DFT results

According to r²SCAN, Cu2MgGaS4 [I-42m] has a mean Bader atomic volume of copper of 13.6 Å^3, a mean Bader atomic volume of magnesium of 6.3 Å^3, a mean Bader atomic volume of gallium of 12.5 Å^3 and a mean Bader atomic volume of sulfur of 27.1 Å^3. According to r2SCAN+rVV10, Cs3KMo2S8 [P-3m1] has a main component Vzz of the EFG tensor at K of -1.38 ×10²¹ V/m², a quadrupole asymmetry parameter for potassium of 0.00, an abs(CQ) for K of 2.01 MHz, a highest NQR transition frequency for K of 1.01 MHz, a main component Vzz of the EFG tensor at Mo of -2.05 ×10²¹ V/m² and a quadrupole asymmetry parameter for molybdenum of 0.00.